DFT results

MnSiSb2 (space group P3m1), (11-20) surface, 6.0 Å film by DFT-PBEsol → density of states within about 0.2 eV of the Fermi level 0.433 states/eV per atom, spin polarisation near the Fermi level 37.34 %, largest spin moment on one atom 3.783 μB
PtBi2(100) surface (space group I4/mmm), film 8.5 angstroms in thickness by DFT-PBEsol → density of states within about 0.2 eV of the Fermi level 0.487 states/eV per atom
HfVSe4 (space group C2/m) by DFT-PBE → density of states within about 0.2 eV of the Fermi level 0.447 states/eV per atom, spin polarisation near the Fermi level 70.51 %, largest spin moment on one atom 1.608 μB
ZrTiSiGe(100) surface (space group P21/m), film 9.7 angstroms in thickness by DFT-PBEsol → density of states within about 0.2 eV of the Fermi level 0.864 states/eV per atom
TiS (space group P63/mmc) by DFT (LDA) → density of states within about 0.2 eV of the Fermi level 0.566 states/eV per atom, mean Fermi velocity 2.820 10⁵ m/s
Mn2IrPt(001) surface (space group C2/m), film 4.3 angstroms in thickness by DFT (LDA) (remark: not the ground state) → density of states within about 0.2 eV of the Fermi level 1.517 states/eV per atom, spin polarisation near the Fermi level 21.29 %, largest spin moment on one atom 3.150 μB
AuGa, thin film exposing the (001) face, ~13 Å thick by revPBE → density of states within about 0.2 eV of the Fermi level 0.343 states/eV per atom
TaNbN(11-20) surface (space group P3m1), film 7.7 angstroms in thickness by rev-vdW-DF2 → density of states within about 0.2 eV of the Fermi level 0.617 states/eV per atom
TiIrO4 (space group Cmmm) by DFT-PBE → density of states within about 0.2 eV of the Fermi level 0.366 states/eV per atom
Pd4S(100) surface (space group P-421c), film 5.1 angstroms in thickness by DFT (LDA) → density of states within about 0.2 eV of the Fermi level 1.020 states/eV per atom
fluorite-type NiSi2(111) surface, film 9.4 angstroms in thickness by DFT (LDA) → density of states within about 0.2 eV of the Fermi level 0.371 states/eV per atom
BeAlB, (110) film, about 9 Å thick, with Mg for the outermost Al by DFT-PBEsol (remark: doubtful) → density of states within about 0.2 eV of the Fermi level 0.282 states/eV per atom
HfWC (space group P3m1) by DFT-PBEsol → density of states within about 0.2 eV of the Fermi level 0.363 states/eV per atom, mean Fermi velocity 2.248 10⁵ m/s, shear modulus (Hill average) 115.8 GPa, Young's modulus (Hill average) 301.0 GPa, elastic constant C11 440.5 GPa, elastic constant C12 162.8 GPa
Si-II by DFT-PBE → density of states within about 0.2 eV of the Fermi level 0.361 states/eV per atom, mean Fermi velocity 12.46 10⁵ m/s
TiNb2CN2 (space group I4mm) by DFT-PBE → density of states within about 0.2 eV of the Fermi level 0.413 states/eV per atom
PdSn4 (space group Ccce) by DFT-PBEsol → density of states within about 0.2 eV of the Fermi level 0.330 states/eV per atom
TiS2 (space group P-3m1), isolated sheet, layer count 5 by DFT (LDA) → density of states within about 0.2 eV of the Fermi level 0.198 states/eV per atom
CoCu2(11-20) surface (space group P-3m1), film 6.2 angstroms in thickness by DFT-PBE → density of states within about 0.2 eV of the Fermi level 0.814 states/eV per atom, spin polarisation near the Fermi level -61.53 %, largest spin moment on one atom 1.780 μB
SeS(001) surface (space group P4/mmm), film 16.5 angstroms in thickness by DFT-r2SCAN → density of states within about 0.2 eV of the Fermi level 0.413 states/eV per atom
Ti3CN2(10-10) surface (space group P-3m1), film 5.2 angstroms in thickness by DFT-r2SCAN → density of states within about 0.2 eV of the Fermi level 0.452 states/eV per atom
PdSb2(001) surface (space group Pa-3), film 9.7 angstroms in thickness by AM05 (remark: doubtful: the cells may differ in a second way, such as a distortion that only some of them made, so their differences needn't come from the stated change) → density of states within about 0.2 eV of the Fermi level 0.424 states/eV per atom
CaZn2Ge2 (space group P4/nmm), (100) surface, 4.2 Å film by DFT (LDA) → density of states within about 0.2 eV of the Fermi level 0.394 states/eV per atom
rutile CrO2(100) surface, film 4.4 angstroms in thickness by DFT-PBEsol → density of states within about 0.2 eV of the Fermi level 0.346 states/eV per atom, spin polarisation near the Fermi level 100 %, largest spin moment on one atom 2.031 μB
MoGeSi(110) surface (space group I4mm), film 11.6 angstroms in thickness by DFT-PBEsol → density of states within about 0.2 eV of the Fermi level 0.552 states/eV per atom